Computed values

At the r²SCAN+rVV10 level, the reaction SnH4(g) → SnH3* + H* (dissociative adsorption) at two neighbouring atoms of a step's edge (bare Si and bare Si) on H-covered Si(001)-(2×1) with unrebonded SB step edges, apart from the reacting sites (slab model with a 4.73 nm² lateral cell) (remark: its electronic state is in doubt) shows a zero-point correction to E_a from the adsorbed state of -0.04 eV and a zero-point energy correction to the transition-state energy relative to the separated reactants of -0.02 eV. According to r²SCAN+rVV10, the reaction O-H* + O-Si(OEt)3* → (O)2Si(OEt)2* + EtOH (later ligand exchange; following O-H* + Si(OEt)4 → O-Si(OEt)3* + EtOH; the grafted Si is bonded to one O of the surface) on hydroxylated α-Al2O3(0001), with 15.3 bridging OH per nm² (1.37 nm² cell) has a ΔZPE‡ of -0.12 eV and a change in the reaction energy on including ZPE, with the products fully separated of -0.07 eV. At the r²SCAN+rVV10 level, the reaction O-H* + Hf(MeCp)2Me(OMe) → O-Hf(MeCp)Me(OMe)* + MeCpH (first ligand exchange) on α-cristobalite SiO2(101) with 4.9 single Si-OH groups per nm² (slab model with a 1.63 nm² lateral cell) shows a zero-point correction to E_a from the adsorbed state of -0.05 eV, a zero-point energy correction to the transition-state energy relative to the separated reactants of -0.03 eV, a zero-point energy correction to the adsorption energy before reaction of 0.02 eV and a change in zero-point energy from the separated reactants to the separated products of -0.06 eV. At the r²SCAN+rVV10 level, the etch step *Hf + *OH + HF(g) → *Hf-F + H2O(g) (HF turning OH into H2O) on hydroxylated monoclinic HfO2(-111), with 2.3 terminal OH, 2.3 bridging OH and 2.3 H2O per nm² (1.31 nm² cell) shows a zero-point vibrational energy correction to the barrier from the adsorbed state of -0.02 eV, a zero-point energy correction to the transition-state energy, relative to the separated reactants of 0.05 eV, a zero-point correction to the adsorption energy before reaction of 0.08 eV and a ΔE_ZPE for the reaction, from isolated reactants to isolated products of -0.01 eV. At the r²SCAN+rVV10 level, the reaction Ge2H6(g) → Ge2H5* + H* (dissociative adsorption; Ge2H5 goes to the Ge atom and H to the Si atom) at the two atoms of one dimer (bare Si and bare Ge) on otherwise H-terminated Si(001)-(2×1) (slab model with a 2.36 nm² lateral cell) shows a zero-point correction to E_a from the adsorbed state of -0.03 eV, a zero-point energy correction to the transition-state energy relative to the separated reactants of -0.01 eV, a zero-point energy correction to the adsorption energy before reaction of 0.02 eV and a change in the product's energy relative to the separated reactants on including ZPE of 0.05 eV. According to r²SCAN+rVV10, the reaction Cl* + H* → HCl(g) (recombinative desorption; both atoms leave one Ge atom) with both atoms from the first of two neighbouring top atoms that aren't dimerised (GeH-Cl and SnH-H) on otherwise H-terminated Ge(001)-(2×1) (slab model with a 2.56 nm² lateral cell) has a ΔZPE‡ of -0.10 eV and a change in the reaction energy on including ZPE, with the products fully separated of -0.05 eV. At the r²SCAN+rVV10 level, the reaction N-H* + SiMe3(NHSiMe3) → N-SiMe3* + SiMe3(NH2) (first ligand exchange) on β-phase Si3N4(0001) with surface group densities of 6.0 nm⁻² (NH2) and 6.0 nm⁻² (NH) (slab model with a 1.50 nm² lateral cell) shows a zero-point correction to E_a from the adsorbed state of -0.03 eV, a zero-point energy correction to the transition-state energy relative to the separated reactants of 0.01 eV, a zero-point energy correction to the adsorption energy before reaction of 0.03 eV and a change in zero-point energy from the separated reactants to the separated products of 0.01 eV. At the r²SCAN+rVV10 level, the etch step *RuF4 + *F → RuF5(g) (the Ru is an adatom, and takes F from the terrace) on Ru(0001) with 1.0 F per nm² on its terrace (1.01 nm² cell) (remark: other bonds change too) shows a zero-point energy correction to the barrier height of 0.01 eV.